{"formula": "Li2BiNbO6", "sg": "R3", "case": "+1% biaxial strain in the (10-10) plane", "xc": "PBE", "total energy per atom referenced to zero strain [meV/atom]": 1.358, "mean biaxial stress (tension positive) [GPa]": 2.240}